Computed values

Task: estimate the ωB97X-D3(BJ) result for gaseous CoOCl2⁺ (quintet, rearranged, cation of: dichlorooxocobalt).
Answer: Co-O distance 1.625 Å and shortest Co-Cl distance 2.372 Å

Task: estimate the ωB97X-D3(BJ) result for the transition state of the gas-phase protolysis Co(acac)2 + HCl → Co(acac)Cl + Hacac (quartet path; Hacac: acetylacetone (enol), acac: acetylacetonate).
Answer: Co-O distance (breaking bond) 1.99 Å, Co-O Mayer bond order (breaking bond) 0.72, H-Cl distance (breaking bond) 1.41 Å, H-Cl Mayer bond order (breaking bond) 0.70, Co-Cl distance (forming bond) 2.58 Å and Co-Cl Mayer bond order (forming bond) 0.35

Task: estimate the ωB97X-D3(BJ) result for gaseous Co(O2CH)2⁺ (triplet, cation of: bis(formato)cobalt).
Answer: Co-O distance (center to ligand) 1.872 Å, smallest O-Co-O angle 69 degrees and largest O-Co-O angle 180 degrees

Q: What does ωB97X-D3(BJ) give for gaseous CoOI2⁺ (quintet, rearranged, cation of: diiodooxocobalt)?
A: The Co-O distance is 1.801 Å and the shortest Co-I distance is 2.492 Å.

Task: estimate the PBE0-D3(BJ) result for gaseous Co(thd)3 (thd: 2,2,6,6-tetramethyl-3,5-heptanedionato).
Answer: Co-O distance (centre to ligand) 1.866 Å, intrinsic atomic orbital charge on the central Co 1.35 e and Bader charge on the central Co 1.58 e

Q: What does PBE0-D3(BJ) give for gaseous Co(tfac)2 (tfac: trifluoroacetylacetonato)?
A: The Co-O distance (centre to ligand) is 1.932 Å, the intrinsic atomic orbital charge on the central Co is 1.37 e and the Bader charge on the central Co is 1.42 e.

Task: estimate the ωB97X-D3(BJ) result for the reactant complex of the gas-phase protolysis Co(acac)2 + HCOOH → Co(HCOO)(acac) + Hacac (quartet; Hacac: acetylacetone (enol), acac: acetylacetonate).
Answer: Co-O distance (bond that the reaction breaks) 1.99 Å, Co-O Mayer bond order (bond that the reaction breaks) 0.70, H-O distance (bond that the reaction breaks) 1.03 Å, H-O Mayer bond order (bond that the reaction breaks) 0.84, Co-O distance (bond that the reaction forms) 2.14 Å and Co-O Mayer bond order (bond that the reaction forms) 0.29

Q: What does ωB97X-D3(BJ) give for gaseous Co(OH)2⁻ (triplet, anion of: dihydroxocobalt)?
A: The Co-O distance (center to ligand) is 1.845 Å and the O-Co-O angle is 180 degrees.